Computed values

HSE06 run on In5Cl3I2 [C2/m] finished: E_form = -0.71 eV atom⁻¹
vdW-DF-cx run on ZrPdSn [P63/mmc], neutral Pd-on-Sn antisite, 36-atom cell, from the pure elements (remark: doubtful: it includes the strain energy of another functional's geometry) finished: formation enthalpy = 0.08 eV
r²SCAN run on intermetallic Mn4Co8ZnIn3 [Pm-3m] finished: N(E) within ~0.4 eV of EF = 0.903 states/eV per atom, spin polarisation near the Fermi level = -46.13 %, largest atomic spin magnetic moment = 3.592 Bohr magnetons
r²SCAN run on Ta2MoN3 [P-62m], neutral Ta-on-Mo antisite, 36-atom cell finished: average outward displacement of the defect's nearest neighbors = 0.019 Å, max. displacement of host atoms = 0.254 Å
HSE06 run on intermetallic Fe2Ni3Cu(110) surface [P4/mmm], 3.5 Å thick (remark: doubtful: it includes the strain energy of another functional's geometry) finished: surface energy γ = 1.77 J/m2
DD-RSH-CAM run on Cs2Sr2AsSb [P4mm], neutral Sr-on-Cs antisite (14-fold site), 24-atom cell finished: largest atomic spin magnetic moment = 0.043 Bohr magnetons
PBEsol run on Gd7O12 [R-3] finished: largest atomic spin magnetic moment = 6.777 Bohr magnetons
r²SCAN run on BaMg9Al3 [P-1] finished: cell parameter a = 5.822 Å, length of lattice vector b = 7.716 Å, cell length c = 7.766 Å
HSE06 run on Fe6SiGe2(10-10) surface [P-62m], 16.7 Å thick finished: calculated VBM–CBM gap = 0.00 eV
MACE-MPA-0 (machine-learned potential) run on sodium cadmium titanium oxide Na2CdTiO4 [I-4] finished: Hill-averaged shear modulus GH = 20.83 GPa, Young's modulus (Voigt–Reuss–Hill average) = 55.86 GPa, elastic stiffness constant C11 = 79.61 GPa, elastic stiffness constant C12 = 43.15 GPa, elastic stiffness constant C13 = 52.34 GPa, elastic stiffness constant C33 = 71.84 GPa
HLE17 run on Mg4ZnS4Te [Cm] finished: me* = 0.29 m₀
BEEF-vdW run on intermetallic Ba2Sr2Pd [P4/mmm], V_Sr⁰ center (10-fold site), supercell of 30 atoms finished: N(E) within ~0.4 eV of EF = 0.968 states/eV per atom